* cubic LaCd4K (space group F-43m): GGA-PBEsol density of states within about 0.2 eV of the Fermi level 0.750 states/eV per atom